DFT results

Crystal & System & Method & Remark & Result \\
\hline
amorphous InGaZnO$_4$ generated with a cooling rate of 3 K/ps & Ga atom (neighbours O at 1.78, 1.80 and 1.82 Å; nearest metal Ga at 2.55 Å; 1.87 Å from the defect) at an O vacancy (charge +1; the missing O was bonded to 3 Ga; nearest metals Ga at 1.9 Å, Ga at 1.9 Å, Ga at 2.2 Å, Ga at 2.9 Å and Zn at 3.4 Å) & HSE06 on r2SCAN geometries & not checked against measurements; a learned potential made the glass; this method's Ga and In couplings were 30 to 70% too small in two measured radicals; the isotropic part lacks core polarization; this form is never the stable one in HSE06 & isotropic ⁶⁹Ga hyperfine interaction A$_{iso}$ 270 MHz; ⁶⁹Ga hyperfine tensor principal component with the smallest absolute value 212 MHz; ⁶⁹Ga HFC tensor principal value of intermediate magnitude 221 MHz; largest-magnitude principal value of the ⁶⁹Ga hyperfine tensor 375 MHz \\
dissociative electron attachment to gas-phase CF$_2$ICF$_2$I yielding CF$_2$I⁻ + CF$_2$I & parent molecule: tetrafluoro-1,2-diiodoethane & r2SCAN-D4//ωB97X-D3(BJ) & not checked against measurements & 0 K thermochemical threshold energy 0.96 eV \\
N vacancy at the 180° domain wall on (21$\bar{3}$0) in wurtzite AlN & array of kinks spaced 2.5 cells apart on an IDB*, wall moves as the kinks move, defect of charge +1, wall area 82 Å²/defect & LDA on r2SCAN+rVV10 geometries & not checked against measurements; uncorrected for its images' field, which can attract the wall & E$_{bind}$ (defect–wall, positive when attractive) 0.215 eV; absolute domain-to-domain energy difference of the defect 0.000 eV \\
amorphous In-Zn oxide (In:Zn = 1:5) & H atom (of a hydroxyl; nearest O at 0.972 and 2.25 Å; its O has Zn at 2.02 Å (which has 4 O), Zn at 2.04 Å (4 O), Zn at 2.20 Å (5 O)) at interstitial H (charge +1; as a hydroxyl; nearest metals Zn at 2.4 Å, Zn at 2.4 Å, Zn at 2.6 Å, Zn at 2.7 Å and Zn at 2.7 Å) & HSE06 on r2SCAN geometries & such values missed their lab check, which had only other elements; a learned potential made the glass & nuclear quadrupole coupling constant C_Q of ²H 0.280 MHz; electric field gradient asymmetry parameter 0.04 \\